First-principles data

1. an O vacancy with added 2 H near the interface of amorphous Al2O3 on β-Ga2O3(-201), 3.1 Å into the amorphous Al2O3 from interface 1: HSE06 hybrid DFT (remark: one site in one model; one charge is only metastable; the passivant doesn't stay bonded at the defect; its depth differs with its charge; this method missed its lab check) Fermi-level position of the +4/+3 charge-state crossover above the β-Ga2O3 VBM 5.00 eV
2. H_i near a-SiO2 on β-Ga2O3(-201), 5.2 Å into the β-Ga2O3 from interface 1, bonded to 1 O at charge +1, bonded to 1 Ga at charge -1: HISS (remark: one site in one model; one charge is only metastable; the H stays a proton, with its electrons on the stack's own atoms; its depth differs with its charge; the same calculation in HSE06 missed its lab check) Fermi-level position of the +1/0 charge-state crossover above the β-Ga2O3 VBM 5.89 eV